Simulation summary

Calculations on a rhombohedral KLaTe2(11-20)/rhombohedral Bi2Te3(0001) junction with r²SCAN+rVV10 yield a work of separation per unit area of 0.330 J/m2, a shortest film–substrate distance of 3.34 Å and an interface dipole (ID) of -0.340 eV.
Calculations on the Ga0.875In0.125Sb–Al0.875In0.125Sb heterointerface on a (001) GaSb substrate with HSE06 + spin-orbit coupling yield a CBO (second layer − the first layer) of 0.527 eV, a VBO (first layer − the second layer) of 0.372 eV, a calculated energy gap of the first layer of 0.453 eV and a calculated energy gap of the second layer of 1.35 eV.